## Nb2IrPt5 (No. 139)
DFT (PBEsol) results
V/N: 15.3 A^3/atom

## AuCuAl2O4 (No. 187)
DFT (r2SCAN) results
V/N: 10.5 A^3/atom